Computed values

Q: What does HSE06@PBE give for the (11-20) surface of Cs2O (dicesium oxide) (space group R-3m) (6.4 Å thick film)?
A: The theoretical band gap is 1.85 eV.
Measurements on bulk Cs2O (R-3m) find a band gap of 2.0 eV (approximate).

Task: estimate the HSE06@PBE result for an atomically thin sheet of PbSe (lead monoselenide) (space group Cmcm) (N = 4 layers).
Answer: theoretical band gap 1.35 eV
Experimentally, bulk PbSe (NaCl type, Fm-3m) has a band gap of 0.26 eV (at L).

Q: What does HSE give for ordered Ge0.75Si0.25(11-20) (space group P3m1) (H-capped slab of thickness 5.9 Å)?
A: The theoretical band gap is 2.71 eV.

Task: estimate the RPBE+D3 result for a sheet of BiSb3Se2Te4 (space group Cm) (3 layers).
Answer: theoretical band gap 0.34 eV

Q: What does HSE give for the (10-10) surface of Al5GaN6 (space group P31m) (14.1 Å film)?
A: The theoretical band gap is 4.23 eV.

Q: What does AM05 give for PtCuAl2 (space group P2_1)?
A: The theoretical band gap is 0.00 eV.

Task: estimate the rev-vdW-DF2 result for ThSb2 (thorium diantimonide) (space group P4/nmm).
Answer: theoretical band gap 0.00 eV

Q: What does PBE+D3(BJ) give for the (001) surface of CdO (space group Fm-3m) (21.5 Å film)?
A: The theoretical band gap is 0.00 eV.
In the lab, CdO (Fm-3m) shows an optical gap of 2.29 eV (polycrystal, direct, Burstein-shifted, electron concentration 0.9 to 1.6e20 cm-3, photocurrent quantum yield spectra).

Q: What does GGA-PBE give for ordered HgSe0.5Te0.5(11-20) (space group R3m) (6.7 Å thick film)?
A: The theoretical band gap is 0.73 eV.

Q: What does HSE06@PBE give for cubic boron monoarsenide(110) (space group F-43m) (16.9 Å thick film)?
A: The theoretical band gap is 1.03 eV.
In experiments on BAs (cubic, F-43m), the band gap is 2.1 eV (single crystal, (110) face, approximate, interior of cleaved surface, p-type, possible tip-induced band bending, scanning tunnelling spectroscopy).

Q: What does r²SCAN give for Be2SiGeAs4 (space group I-4)?
A: The theoretical band gap is 0.88 eV.

Q: What does HSE06@PBE give for ZnO (zinc monoxide)?
A: The theoretical band gap is 2.58 eV.
In experiments on ZnO (P63mc), the band gap is 3.37 eV (wurtzite, bulk).

Q: What does PBE0+D3(BJ) give for ordered Ba0.25Sr0.75ZrO3 (space group Im-3m)?
A: The theoretical band gap is 5.52 eV.

Q: What does HSE give for the (010) surface of Ge2SiC3 (space group Cm) (6.4 Å film)?
A: The theoretical band gap is 0.67 eV.

Task: estimate the HSE result for wurtzite aluminum monophosphide(10-10) (13.5 Å thick film).
Answer: theoretical band gap 2.49 eV
In the lab, bulk AlP (phase not stated) shows a band gap of 2.45 eV (approximate).

Task: estimate the GGA-PBEsol result for LiZn2Mn3O8 (space group R3m).
Answer: theoretical band gap 0.00 eV